(001) orthorhombic Zr₂Ge₃ surface (Pmmn) | DFT-r2SCAN | E_surf: 1.27 J/m²
cubic PaCo₂Sn (Fm-3m) | DFT-r2SCAN | shear modulus G: 67 GPa | E-modulus: 173 GPa
orthorhombic Sr₃TaAs₃O (Pnma) | r2SCAN+rVV10 | ΔEf: -1.69 eV atom⁻¹
orthorhombic WRe₂Co (Cmcm) | DFT-r2SCAN (remark: the magnetic order is undecided) | maximum local magnetic moment: 1.11 μB | saturation magnetic polarisation Js: 0.20 T | modulus of the electron spin polarization P(EF): 24 % | energy of the lowest non-ferromagnetic order relative to the ferromagnetic state: 3 meV per magnetic atom
rhombohedral NiAl₂HfO₆ (R3) | r2SCAN+U | maximum local magnetic moment: 1.68 μB | saturation magnetic polarisation Js: 0.00 T | energy of the lowest non-ferromagnetic order relative to the ferromagnetic state: -0.7 meV per magnetic atom
(101) tetragonal Cs₂PdI₂Cl₄ surface (I4/mmm) | DFT-r2SCAN | valence band maximum below the vacuum level: 6.09 eV
tetragonal Sr₉Sb₂Te₆ (P-4m2), neutral tellurium vacancy (V_Te) | r2SCAN+rVV10 | vacancy-induced change in total magnetic moment: 0.00 μB
orthorhombic MgB₂C₂ (Pbcn) | DFT-r2SCAN | ρ: 2.46 g/cc | energy relative to competing phases: 23 meV per atom | crystal binding energy relative to isolated atoms: 6.06 eV atom⁻¹